Computed values

r²SCAN+rVV10 run on monoclinic ZrSe2S (P21/m), absolute temperature 300 K finished: lattice thermal conductivity = 7.1 W/(m K), isotopically pure lattice thermal conductivity = 7.3 W/(m K), lattice thermal conductivity in 100 nm grains = 4.1 W/(m K), lattice thermal diffusivity = 4.2 mm²/s, isochoric heat capacity = 1.67 MJ/(m³ K), heat capacity weighted anharmonic linewidth percent of frequency = 1.2
r²SCAN+rVV10 run on orthorhombic BaCaMgSbP (Cmc21), absolute temperature 600 K finished: lattice thermal conductivity (a) = 1.9 W/(m K), lattice thermal conductivity (b) = 1.1 W/(m K), lattice thermal conductivity (c) = 1.1 W/(m K)
r²SCAN+U run on MnCr2SnO6 (R3), at 600 K finished: lattice thermal conductivity (a) = 7.0 W/(m K), lattice thermal conductivity (b) = 7.0 W/(m K), lattice thermal conductivity (c) = 6.9 W/(m K)
DFT (r2SCAN) run on Ba2Ru3O10 (C2/m), at 300 K finished: lattice thermal conductivity = 1.6 W/(m K), isotopically pure lattice thermal conductivity = 1.6 W/(m K), lattice thermal conductivity in 100 nm grains = 1.4 W/(m K), lattice thermal diffusivity = 0.65 mm²/s, isochoric heat capacity = 2.49 MJ/(m³ K), heat capacity weighted anharmonic linewidth percent of frequency = 3.1
DFT (r2SCAN) run on Gd2OS2 (P21/c), at 300 K finished: lattice thermal conductivity = 3.5 W/(m K), isotopically pure lattice thermal conductivity = 3.6 W/(m K), lattice thermal conductivity in 100 nm grains = 2.4 W/(m K), lattice thermal diffusivity = 1.9 mm²/s, isochoric heat capacity = 1.86 MJ/(m³ K), heat capacity weighted anharmonic linewidth percent of frequency = 1.6
DFT (r2SCAN) run on tetragonal GdSF (P4/nmm), absolute temperature 600 K finished: lattice thermal conductivity = 2.5 W/(m K), isotopically pure lattice thermal conductivity = 2.5 W/(m K), lattice thermal conductivity in 100 nm grains = 2.1 W/(m K), lattice thermal diffusivity = 1.0 mm²/s, isochoric heat capacity = 2.40 MJ/(m³ K), heat capacity weighted anharmonic linewidth percent of frequency = 5.2
r²SCAN+U run on triclinic Ca2Mo3O8 (P-1), absolute temperature 600 K finished: lattice thermal conductivity (a) = 3.6 W/(m K), lattice thermal conductivity (b) = 5.0 W/(m K), lattice thermal conductivity (c) = 3.2 W/(m K)
r²SCAN+rVV10 run on Sb2AsSe2 (C2/m), at 600 K finished: lattice thermal conductivity (a) = 0.40 W/(m K), lattice thermal conductivity (b) = 1.7 W/(m K), lattice thermal conductivity (c) = 0.54 W/(m K)
DFT (r2SCAN) run on tetragonal YAgTe2O8 (I-4), absolute temperature 300 K finished: lattice thermal conductivity (a) = 2.4 W/(m K), lattice thermal conductivity (b) = 2.4 W/(m K), lattice thermal conductivity (c) = 1.7 W/(m K)
DFT (r2SCAN) run on NiPd3S4 (P42/m), at 600 K finished: lattice thermal conductivity = 9.6 W/(m K), isotopically pure lattice thermal conductivity = 9.9 W/(m K), lattice thermal conductivity in 100 nm grains = 5.6 W/(m K), lattice thermal diffusivity = 4.0 mm²/s, isochoric heat capacity = 2.39 MJ/(m³ K), heat capacity weighted anharmonic linewidth percent of frequency = 0.95
r²SCAN+U run on rhombohedral CoSc2TiO6 (R3), absolute temperature 300 K finished: lattice thermal conductivity (a) = 8.2 W/(m K), lattice thermal conductivity (b) = 8.2 W/(m K), lattice thermal conductivity (c) = 8.1 W/(m K)
DFT (r2SCAN) run on orthorhombic SnO2 (Pbcn), absolute temperature 300 K finished: lattice thermal conductivity (a) = 19 W/(m K), lattice thermal conductivity (b) = 23 W/(m K), lattice thermal conductivity (c) = 17 W/(m K) [expt.: SnO2 (rutile, P42/mnm): thermal conductivity 55 W/(m K) (in the basal plane); SnO2 (tetragonal, P42/mnm): thermal conductivity 51.4 W/(m K) (single crystal, along c, 298 K, laser flash)]
DFT (r2SCAN) run on monoclinic Ag2CdSiSe2S2 (C2), absolute temperature 300 K finished: lattice thermal conductivity = 0.46 W/(m K), isotopically pure lattice thermal conductivity = 0.46 W/(m K), lattice thermal conductivity in 100 nm grains = 0.39 W/(m K), lattice thermal diffusivity = 0.28 mm²/s, isochoric heat capacity = 1.60 MJ/(m³ K), heat capacity weighted anharmonic linewidth percent of frequency = 7.7
r²SCAN+rVV10 run on rhombohedral GaAlSbAs (R3m), absolute temperature 600 K finished: lattice thermal conductivity (a) = 12 W/(m K), lattice thermal conductivity (b) = 12 W/(m K), lattice thermal conductivity (c) = 12 W/(m K)
DFT (r2SCAN) run on monoclinic BaPt2S4 (P21/m), absolute temperature 300 K finished: lattice thermal conductivity (a) = 2.9 W/(m K), lattice thermal conductivity (b) = 4.4 W/(m K), lattice thermal conductivity (c) = 1.8 W/(m K)
DFT (r2SCAN) run on marcasite-type OsP2 (Pnnm), absolute temperature 300 K finished: lattice thermal conductivity (a) = 39 W/(m K), lattice thermal conductivity (b) = 40 W/(m K), lattice thermal conductivity (c) = 38 W/(m K)